Calculated properties

Within HSE, BaSrCuAs2 in Cmc21 (+3% shear strain between [001] and [010]) is found to have a calculated bandgap energy of 0.00 eV.
Cd3 Hg1 S3 Te1 in R3m, no. 160 was studied in r²SCAN, where its calculated bandgap energy equals 0.70 eV.
AuCu6Zn in P4/mmm (on the lattice of NiCu6Zn) was studied in vdW-DF3-opt1, where its calculated bandgap energy equals 0.00 eV.
Within HSE, Ca1 O6 Sc2 Zr1 in R3, no. 146 is found to have a calculated bandgap energy of 6.13 eV.
4H-ZnS in P63mc (-1% uniaxial strain along [11-20]) was studied in HSE12, where its calculated bandgap energy equals 3.77 eV. Measurements on unstrained ZnS (4H, P63mc) find a band gap of 3.85 eV.
Within HISS, Pt2 Si1 in I4/mmm, no. 139 (shear strain of +1.8% between the [110] and [001] directions) is found to have a calculated bandgap energy of 0.00 eV.
ordered Cs0.2K0.8H in C2/m, no. 12 was studied in WC, where its calculated bandgap energy equals 2.78 eV.
Within BEEF-vdW, In2 Mg1 Se4 in I422, no. 97 is found to have a calculated bandgap energy of 0.00 eV.
SiTe in Cmc21 (-2% biaxial strain in the (010) plane) was studied in LDA, where its calculated bandgap energy equals 0.15 eV. Experimentally, unstrained SiTe (amorphous) has an optical gap of 1.24 eV (mobility edge to mobility edge transition, pump-probe reflectivity).
Ga2Se2S in Cm (-3% biaxial strain in the (100) plane) was studied in PBE0+SOC, where its calculated bandgap energy equals 2.50 eV.
Cd2 S4 Te1 Zn3 in R3m, no. 160 was studied in AM05, where its calculated bandgap energy equals 0.00 eV.
Ba2Rh2Zn in R-3m (-2.4% biaxial strain in the (0001) plane) was studied in HSE, where its calculated bandgap energy equals 0.00 eV.
Within CAM-B3LYP, Cd1 O1 in I4/m, no. 87 is found to have a calculated bandgap energy of 4.43 eV. When Cd1 O1 (Fm-3m) is measured, the optical gap is 2.1 eV (mostly optical data, may exceed electronic gap).
NaNbTe2 in P-6m2 was studied in SCAN, where its calculated bandgap energy equals 0.50 eV.
Within DD-r2SCANH, C1 Cd1 N2 in R-3m, no. 166 is found to have a calculated bandgap energy of 4.36 eV.
Cd2 Hg1 S1 Se2 in P3m1, no. 156 (lattice parameters set to HgZn2SSe2 values) was studied in HSE, where its calculated bandgap energy equals 1.10 eV.
Au1 Pt1 in P4/nmm, no. 129 (superlattice period 2 + 2) was studied in WC+SOC, where its calculated bandgap energy equals 0.00 eV. In the lab, Au0.5Pt0.5 (alloy) shows a band gap of 0 eV (metallic, no gap).
CaNiSn2Ge in I4mm was studied in WC, where its calculated bandgap energy equals 0.00 eV.
La2 Mg1 Y1 in P4/mmm, no. 123 was studied in HSEsol, where its calculated bandgap energy equals 0.00 eV.
Within HSE, Ga1 Ru2 Sc3 in P4/mmm, no. 123 is found to have a calculated bandgap energy of 0.00 eV.
Within GGA-PBEsol, Cd2 Mg3 S2 Se4 Zn1 in P1, no. 1 is found to have a calculated bandgap energy of 1.72 eV.
Within PBEsol+SOC, Ni6AgSb in P-6m2 is found to have a calculated bandgap energy of 0.00 eV.
Al5 W1 in R32, no. 155 ([1-100] axis strained by +3.6%, remaining dimensions unchanged) was studied in HSE, where its calculated bandgap energy equals 0.00 eV.
Within HSE06+D3, 1T-HfSe2 in P-3m1, no. 164 is found to have a calculated bandgap energy of 1.15 eV. In the lab, it shows a band gap of 1.1 eV.
Within r²SCAN, GaSb3Se4Te2 in R3m (-0.8% biaxial strain in the (0001) plane) is found to have a calculated bandgap energy of 0.00 eV.
Within HSE, Ba1 Sn2 Te3 in P-3m1, no. 164 is found to have a calculated bandgap energy of 1.14 eV.
ordered W0.5Mo0.5Ni in Pm, no. 6 was studied in HSEsol, where its calculated bandgap energy equals 0.00 eV.
Within MS2, Mg2HgZnTe4 in P-4m2 is found to have a calculated bandgap energy of 1.33 eV.
Within GGA-PBEsol, Cu1 Hf1 Ta1 in P4/nmm, no. 129 is found to have a calculated bandgap energy of 0.00 eV.
Within HSE, K2 Sn1 Sr1 Te4 in I-42m, no. 121 (+0.75% axial strain in the [100] direction) is found to have a calculated bandgap energy of 1.75 eV.
Br2 Cs1 in C2/m, no. 12 was studied in DD-r2SCANH, where its calculated bandgap energy equals 3.98 eV.
Within HSE, F6 Rh1 Zn1 in R-3, no. 148 (+0.8% equibiaxial strain in (0001)) is found to have a calculated bandgap energy of 2.17 eV.